Compound	Space group	Case	Theory	Remark	Result
BaAg2As2	I4/mmm	+1.6% strain along [001], no Poisson relaxation	DFT (PBEsol)	-	near-Fermi-level density of states (DOS, window half-width ≈ 0.2 eV) 0.405 states/eV per atom; energy relative to the unstrained structure 1.485 meV/atom; longitudinal stress in uniaxial tension (+) or compression (−) 1.426 GPa
CaRhF6	R-3	-	DFT (PBEsol)	-	near-Fermi-level density of states (DOS, window half-width ≈ 0.2 eV) 0.915 states/eV per atom; near-E_F spin polarization -98.63 %; largest local spin magnetic moment μ_spin 0.530 μB
TaZr2Se4Te2	P3m1	-	SCAN+rVV10	-	near-Fermi-level density of states (DOS, window half-width ≈ 0.2 eV) 0.513 states/eV per atom
Pd3Mn7	C2/m	-	DFT (PBEsol)	doubtful	near-Fermi-level density of states (DOS, window half-width ≈ 0.2 eV) 1.134 states/eV per atom; near-E_F spin polarization 1.88 %; largest local spin magnetic moment μ_spin 3.024 μB
Ba3LiMg4	P4/mmm	-	DFT (r2SCAN)	-	near-Fermi-level density of states (DOS, window half-width ≈ 0.2 eV) 0.857 states/eV per atom
AlPbTe3	P-31m	-	DFT-LDA	-	near-Fermi-level density of states (DOS, window half-width ≈ 0.2 eV) 0.636 states/eV per atom
Ni3Cu5	P4mm	-1% uniaxial strain along [110]	DFT (r2SCAN)	-	near-Fermi-level density of states (DOS, window half-width ≈ 0.2 eV) 0.813 states/eV per atom; energy relative to the unstrained structure 0.933 meV/atom; longitudinal stress in uniaxial tension (+) or compression (−) -2.119 GPa
MgLa3Ce3Sn	P-4m2	+3% (110) biaxial strain	DFT (PBEsol)	-	near-Fermi-level density of states (DOS, window half-width ≈ 0.2 eV) 3.014 states/eV per atom; near-E_F spin polarization 43.81 %; largest local spin magnetic moment μ_spin 0.881 μB; energy relative to the unstrained structure 13.11 meV/atom; average in-plane stress (tensile positive) 2.426 GPa
HfMo5	Cmmm	-	DFT (PBEsol)	-	near-Fermi-level density of states (DOS, window half-width ≈ 0.2 eV) 0.466 states/eV per atom; Hill shear modulus 107.6 GPa; Hill Young's modulus E_H 281.3 GPa; Poisson's ratio (Voigt–Reuss–Hill average) 0.307; v_L (polycrystal) 5.826 km s⁻¹; transverse sound velocity v_t of the polycrystalline aggregate 3.073 km s⁻¹
HfSTe	P21/m	-	optB88-vdW	-	near-Fermi-level density of states (DOS, window half-width ≈ 0.2 eV) 0.093 states/eV per atom
NdIr2Cd	Pmma	in the NdCo2Cd lattice	WC	-	near-Fermi-level density of states (DOS, window half-width ≈ 0.2 eV) 5.697 states/eV per atom
Ag5Pd3	P2/m	-	r²SCAN+rVV10	-	near-Fermi-level density of states (DOS, window half-width ≈ 0.2 eV) 0.335 states/eV per atom